| Crystal | System | Method | Remark | Result |
|---|---|---|---|---|
| uncovered (110) face of molybdenum | band of the C-O stretch of O bonded to C and two Mo (the highest in wavenumber of 3 such; one mode per cell) at the reacting site after the step Ru(dmbd)(CO)3 → Ru(dmbd)(CO)2* + CO* (dmbd = 2,3-dimethylbutadiene), cell area 1.1 nm² | rev-vdW-DF2 | the product may have lower forms | average length of the stretching bonds 1.285 Å |
| α-cristobalite SiO2(101) with 4.9 single silanols per nm² | band of the antisymmetric N-C stretch of CH3 bonded to N (mixed with the rock of CH3 bonded to N; the lower in wavenumber of 2 such; one mode per cell) at the reacting site after the step O-H* + SiMe2(NMe2)2 → O-SiMe(NMe2)2* + CH4, 1.6 nm² cell | r²SCAN+rVV10 | the product may have lower forms | average length of the stretching bonds 1.467 Å; Cartesian force constant of the bonded pair projected onto the bond axis 19.0 eV/Å²; share of the assigned vibration in the band 56 % |
| uncovered (0001) face of ruthenium | band of the Zn-C stretch of CH2 bonded to C and Zn (one mode per cell) at the reacting site before the step ZnEt* → Zn* + Et* (earlier: ZnEt2 dissociates at its bond to Et), cell area 1.0 nm² | r²SCAN+rVV10 | - | average length of the stretching bonds 1.961 Å; Cartesian force constant of the bonded pair projected onto the bond axis 9.2 eV/Å² |
| bare MgO(100) surface | band of the O-Si stretch of Si bonded to three C and O (one mode per cell) at the reacting site after the step SiMe3(NMe2) → SiMe3* + NMe2*, cell area 1.4 nm² | rev-vdW-DF2 | the product may have lower forms | average length of the stretching bonds 1.718 Å |
| hydroxylated bixbyite Y<sub>2</sub>O<sub>3</sub>(111) surface with 3.1 bridging OH/nm² | band of the Y-O stretch of O bonded to Mo and Y (mixed with the Mo-Cl stretch of Cl bonded to Mo; one mode per cell) at the reacting site after the step O-H* + MoO2Cl2 → O-MoO2Cl* + HCl, cell area 1.9 nm² | rev-vdW-DF2 | the product may have lower forms | average length of the stretching bonds 2.427 Å |
| β-Si3N4(0001) with 6.0 NH2 and 6.0 NH per nm² | band of the antisymmetric N-C stretch of CH3 bonded to N (2 modes per cell) at the reacting site after the step N-H* + SiMe2(NMe2)2 → N-SiMe(NMe2)2* + CH4, 1.5 nm² cell | r²SCAN+rVV10 | the product may have lower forms | average length of the stretching bonds 1.449 Å; Cartesian force constant of the bonded pair projected onto the bond axis 20.9 eV/Å²; share of the assigned vibration in the band 77 % |
| adsorbate-free (0001) surface of the α polymorph of Al<sub>2</sub>O<sub>3</sub> | band of the Al-O stretch of O bonded to Al and Hf (one mode per cell) at the reacting site after the step HfCl3* → HfCl2* + Cl* (earlier: HfCl4 dissociates at its bond to Cl), cell area 1.4 nm² | PBEsol | other bonds also changed, which the equation doesn't show; the product may have lower forms | average length of the stretching bonds 1.757 Å |
| amorphous HfO<sub>2</sub> surface with 6.7 OH groups per nm² | band of the Hf-O stretch of O bonded to two Hf (mixed with the Hf-O stretch of OH bonded to two Hf; one mode per cell) at the reacting site before the step O-H* + O-HfCl3* → (O)2HfCl2* + HCl (earlier: HfCl4 binds at O-H and loses Cl as HCl), cell area 1.2 nm² | r²SCAN+rVV10 | one small patch, and a learned potential made the glass | average length of the stretching bonds 2.008 Å; Cartesian force constant of the bonded pair projected onto the bond axis 12.3 eV/Å² |
| otherwise H-terminated Si(001)-2×1 | band of the Si-Cl stretch of Cl bonded to Si (mixed with the motion of the slab's own bonds; rock of SiH3 bonded to Si; one mode per cell) at the reacting site after the step SiH3Cl(g) → SiH3* + Cl* (at the two atoms of one dimer (bare Si and bare Si)), cell area 2.4 nm² | r²SCAN+rVV10 | the product may have lower forms | average length of the stretching bonds 2.087 Å; Cartesian force constant of the bonded pair projected onto the bond axis 12.9 eV/Å²; share of the assigned vibration in the band 56 % |
| TiN(111) terminated with a complete NH layer continuing the N sublattice | band of the antisymmetric Ti-N stretch of NH bonded to three Ti (mixed with the Ti-N stretch of NH bonded to three Ti; 19 modes per cell), cell area 0.9 nm² | rev-vdW-DF2 | an idealized termination | average length of the stretching bonds 2.037 Å |
| amorphous InGaZnO<sub>4</sub> surface with 6.9 OH groups per nm² | band of the Ga-O stretch of O bonded to Ga and Si (mixed with the Si-O stretch of O bonded to Ga and Si; one mode per cell) at the reacting site before the step O-H* + O-SiH3* → (O)2SiH2* + H2 (earlier: SiH3(NiPr2) binds at O-H and loses NiPr2 as HNiPr2), cell area 1.2 nm² | r²SCAN+rVV10 | one small patch, and a learned potential made the glass | average length of the stretching bonds 1.794 Å; Cartesian force constant of the bonded pair projected onto the bond axis 17.7 eV/Å²; share of the assigned vibration in the band 67 % |
| bare Al(111) | band of the Mo-C stretch of C bonded to Mo and O (one mode per cell) at the reacting site after the step Mo(CO)6 → Mo(CO)5* + CO*, 1.1 nm² cell | r²SCAN+rVV10 | the product may have lower forms | average length of the stretching bonds 2.029 Å; Cartesian force constant of the bonded pair projected onto the bond axis 7.0 eV/Å² |